Simulation summary

We ran DFT-PBEsol on AlB₂PAs₂ (Imm2) (uniaxially strained by +3.6% along [010]) (remark: without LO-TO splitting) and found that its ω_max(Γ) is 661 1/cm.
When La₂SnGe (Pm) is calculated with BEEF-vdW, the near-Fermi-level density of states (DOS, window half-width ≈ 0.4 eV) is 0.831 states/eV per atom.
When high-pressure orthorhombic FeP₄ is calculated with OFR2, the enthalpy of formation is -0.40 eV per atom.
We ran DFT-HSE06 on InBSb₂ (P4̄m2) (uniaxially strained by -0.8% along [001]) and found that its calculated E_gap is 0.00 eV.
We ran DFT-r2SCAN on Ga₄N₃As (P3m1) (uniaxially strained by +3% along [11̄00]) and found that its frequency of the lowest Γ-point optical mode (negative values denote imaginary frequencies) is 58.16 1/cm.
When MgIn₂ZnF₆ (Fm3̄m) is calculated with optB86b-vdW (remark: doubtful: it includes the strain energy of another functional's geometry), the enthalpy of formation is -2.52 eV per atom.
We ran PET-MAD-S 1.6 (machine-learned potential) on ZnMoN₂ (P6₃mc) and found that its cell volume per atom is 10.5 A^3/atom.
When NaLiSrSiO₄ (I4̄) (-1% biaxial strain parallel to (001)) is calculated with DFT-HSE06, the calculated E_gap is 6.47 eV.
When Ba3Ga2O6 (I4/mmm) is calculated with DFT (LDA), the K0 is 120 GPa.
We ran DFT-PBEsol on CaAlGeH (P3m1) and found that its elastic constant C33 is 59.19 GPa, its elastic constant C44 is 40.05 GPa, its Poisson's ratio from the Hill-averaged bulk and shear moduli is 0.202, its polycrystalline longitudinal sound velocity is 5.650 km s⁻¹, its polycrystalline transverse sound velocity is 3.452 km s⁻¹ and its Debye temperature ΘD from the average sound velocity is 440.5 K.
We ran vdW-DF on Ba₂Zn₂SiSn (P6̄m2) and found that its near-Fermi-level density of states (DOS, window half-width ≈ 0.2 eV) is 0.210 states/eV per atom, its VRH shear modulus G is 25.23 GPa, its E_Hill is 61.15 GPa, its elastic constant C11 is 75.14 GPa, its elastic constant C12 is 16.46 GPa and its elastic constant C13 is 20.48 GPa.
We ran HSE06+D3 on MgSnO₂ (I4mm) and found that its calculated min. direct gap is 3.110 eV.
When BaSr₃Mg₂Sb₂As₂ (Cm) is calculated with HISS (remark: doubtful), the electron effective mass is 0.21 m_0.
We ran WC on Sr₃CaO₄ (Pm3̄m) and found that its calculated E_gap is 3.24 eV.
When RbIO₃ (Pmn2₁) (constrained to the CsIO₃ lattice) is calculated with PET-OMat-S (machine-learned potential), the frequency of the lowest Γ-point optical mode (negative values denote imaginary frequencies) is -48.33 1/cm.
We ran DFT-r2SCAN on AgAuCdSiS₄ (I4̄) and found that its calculated density is 5.397 g/cc, its nearest-neighbor distance averaged over all atoms is 2.291 Å, its lattice parameter a is 5.568 Å, its c is 11.38 Å and its mean distance between the gold site and the 4 closest atoms is 2.511 Å.
We ran PET-OMAD-S (machine-learned potential) on Ga₅P₄Sb (I4̄m2) and found that its enthalpy of formation is -0.31 eV per atom.
We ran DFT-HSE06 on Ga₃AlPAs₃ (R3m) ((112̄0) in-plane biaxial strain of +2.4%, no out-of-plane cell relaxation) and found that its frequency of the lowest Γ-point optical mode (negative values denote imaginary frequencies) is 54.97 1/cm.
When BaAg₂SiSe₄ (I4̄2m) is calculated with DFT-HSE06, the calculated min. direct gap is 1.974 eV and the directionally averaged hole effective mass (harmonic mean) is 0.423 m_0.
We ran DFT (LDA) on Ir₂AlGa (Fm3̄m) (constrained to the Ir₂ZnGa lattice) and found that its near-Fermi-level density of states (DOS, window half-width ≈ 0.2 eV) is 0.411 states/eV per atom and its mean Fermi speed is 3.703 10⁵ m/s.
We ran DFT-HSE06 on Sr₂PbS₄ (P2₁/m) and found that its calculated min. direct gap is 2.134 eV and its directionally averaged hole effective mass (harmonic mean) is 0.656 m_0.
When Mo₂Si₂C (P6₃/mmc) is calculated with DFT-PBEsol (remark: without LO-TO splitting), the ω_max(Γ) is 617 1/cm.
We ran MACE-MPA-0 (machine-learned potential) on ZrHfZn₄ (F4̄3m) (constrained to the ZrTiZn₄ lattice) (remark: without LO-TO splitting) and found that its ω_max(Γ) is 251 1/cm.
When V6Mo (R-3) (+3% biaxial strain in the (0001) plane) is calculated with DFT-r2SCAN, the cell volume per atom is 13.8 A^3/atom.